Simulation summary

According to r2SCAN meta-GGA, NaIOF₂ in Cmc2₁, #36 has a net magnetic moment μ of 0.0 Bohr magnetons per atom.